When a Zn atom (bonded to 4 O; 2.61 Å from the defect) at interstitial H (charge -1; as a hydroxyl; nearest metals Ga at 2.4 Å, Zn at 2.6 Å, In at 3.0 Å, Ga at 3.1 Å and Zn at 3.3 Å) in amorphous 1:3:2 indium-gallium-zinc oxide is calculated with r²SCAN (remark: such values missed their lab check; a learned potential made the glass; metals trap two of the electrons, and in HSE06 such forms are almost never as stable as charge +1; includes a lasting rearrangement of the glass), the ⁶⁷Zn C_Q is 14.6 MHz and the quadrupolar asymmetry is 0.45.
We ran HSE06 on r2SCAN geometries on a Zn atom (bonded to 5 O; 3.93 Å from the defect) at an O vacancy (charge +2; the missing O was bonded to 2 Ga and 1 Zn; nearest metals Zn at 2.7 Å, Ga at 2.7 Å, Ga at 3.1 Å, Zn at 3.7 Å and Ga at 3.8 Å) in amorphous ternary oxide containing gallium and zinc in a mole ratio of 1 to 1 (remark: such values missed their lab check; a learned potential made the glass) and found that its ⁶⁷Zn C_Q is -28.1 MHz.
When a Zn atom (bonded to 4 O; 3.34 Å from the defect) at an O vacancy holding one H (charge +1; as H on metal; the missing O was bonded to 2 Ga and 1 Zn; nearest metals Ga at 1.7 Å, Zn at 1.8 Å, Ga at 2.8 Å, Zn at 3.4 Å and Ga at 3.7 Å) in amorphous InGaZnO4 of low density (5.24 g/cm³) is calculated with LAK on r2SCAN geometries (remark: such values missed their lab check; a learned potential made the glass; the structure isn't a minimum in HSE06; includes a lasting rearrangement of the glass), the ⁶⁷Zn C_Q is 30.4 MHz.
We ran LAK on r2SCAN geometries on a Zn atom (bonded to 5 O at 1.95 to 2.47 Å) in amorphous In-Ga-Zn oxide (In:Ga:Zn = 5:1:6) (defect-free, quenched sample 1) (remark: such values missed their lab check; a learned potential made the glass; the sign means little, as η is near 1) and found that its ⁶⁷Zn C_Q is -16.7 MHz.
We ran HSE06 on r2SCAN geometries on a Zn atom (neighbours O at 1.95, 1.96 and 1.99 Å; H at 1.67 Å; nearest metal Zn at 2.79 Å; 1.67 Å from the defect) at interstitial H (charge -1; as H on metal; nearest metals Zn at 1.7 Å, Zn at 1.8 Å, Zn at 2.2 Å, Zn at 2.7 Å and Zn at 2.9 Å) in amorphous 1:1:4 indium-gallium-zinc oxide (remark: such values missed their lab check; a learned potential made the glass; usually not the lowest form at this charge) and found that its ⁶⁷Zn C_Q is 16.7 MHz and its quadrupolar asymmetry is 0.54.
When a Zn atom (bonded to 5 O; to 4 O without the defect; 3.80 Å from the defect) at interstitial H (charge -1; as a hydroxyl; nearest metals In at 2.5 Å, In at 2.6 Å, In at 2.6 Å, In at 2.7 Å and Zn at 3.4 Å) in amorphous In-Ga-Zn oxide (In:Ga:Zn = 5:1:3) is calculated with HSE06 on r2SCAN geometries (remark: such values missed their lab check; a learned potential made the glass; it may ionize in a larger cell; metals trap two of the electrons, and in HSE06 such forms are almost never as stable as charge +1; includes a lasting rearrangement of the glass), the ⁶⁷Zn C_Q is 12.0 MHz.
We ran r²SCAN on a Zn atom (bonded to 3 O; to 5 O without the defect; 1.92 Å from the defect) at an O vacancy (charge 0; the missing O was bonded to 1 In and 3 Zn; nearest metals In at 1.7 Å, Zn at 1.8 Å, Zn at 1.9 Å, Zn at 2.3 Å and Zn at 3.4 Å) in amorphous ternary oxide containing indium and zinc in a mole ratio of 1 to 3 (remark: such values missed their lab check; a learned potential made the glass) and found that its ⁶⁷Zn C_Q is 12.2 MHz and its quadrupolar asymmetry is 0.15.
When a Zn atom (bonded to 5 O; 2.85 Å from the defect) at an O vacancy holding one H (charge -1; as H on metal; the missing O was bonded to 4 In; nearest metals In at 1.9 Å, In at 2.2 Å, In at 2.3 Å, In at 2.7 Å and Zn at 2.9 Å) in amorphous ternary oxide containing indium and zinc in a mole ratio of 1 to 2 is calculated with r²SCAN (remark: such values missed their lab check; a learned potential made the glass; it may ionize in a larger cell; metals trap two of the electrons, and in HSE06 such forms are almost never as stable as charge +1), the ⁶⁷Zn C_Q is 13.5 MHz and the quadrupolar asymmetry is 0.24.
When a Zn atom (neighbours O at 2.02, 2.04, 2.04 and 2.13 Å; H at 1.67 Å; nearest metal Zn at 2.82 Å; 1.66 Å from the defect) at interstitial H (charge -1; as H on metal; nearest metals Zn at 1.7 Å, In at 1.9 Å, Zn at 2.3 Å, Zn at 2.9 Å and Ga at 3.1 Å) in amorphous In-Ga-Zn oxide (In:Ga:Zn = 1:1:2) is calculated with r²SCAN (remark: such values missed their lab check; a learned potential made the glass; usually not the lowest form at this charge; includes a lasting rearrangement of the glass), the ⁶⁷Zn C_Q is 26.9 MHz and the quadrupolar asymmetry is 0.14.
When a Zn atom (bonded to 4 O; 3.56 Å from the defect) at an O vacancy (charge 0; the missing O was bonded to 4 Zn; nearest metals Zn at 1.4 Å, Zn at 1.7 Å, Zn at 2.1 Å, Zn at 2.5 Å and Zn at 3.6 Å) in amorphous ternary oxide containing indium and zinc in a mole ratio of 1 to 5 is calculated with r²SCAN (remark: such values missed their lab check; a learned potential made the glass), the ⁶⁷Zn C_Q is 21.3 MHz and the quadrupolar asymmetry is 0.49.
When a Zn atom (bonded to 4 O; 3.58 Å from the defect) at interstitial H (charge -1; as a hydroxyl; nearest metals Zn at 2.5 Å, Zn at 2.5 Å, Zn at 2.6 Å, In at 2.6 Å and In at 2.6 Å) in amorphous In-Zn oxide (In:Zn = 1:1) is calculated with r²SCAN (remark: such values missed their lab check; a learned potential made the glass; metals trap two of the electrons, and in HSE06 such forms are almost never as stable as charge +1; the sign means little, as η is near 1), the ⁶⁷Zn C_Q is -21.9 MHz and the quadrupolar asymmetry is 0.99.
We ran LAK on r2SCAN geometries on a Zn atom (bonded to 4 O; 2.74 Å from the defect) at an O vacancy (charge +2; the missing O was bonded to 3 In and 1 Zn; nearest metals In at 2.5 Å, In at 2.5 Å, In at 2.6 Å, Zn at 2.7 Å and In at 3.3 Å) in amorphous 10:1:1 indium-gallium-zinc oxide (remark: such values missed their lab check; a learned potential made the glass) and found that its ⁶⁷Zn C_Q is 30.2 MHz.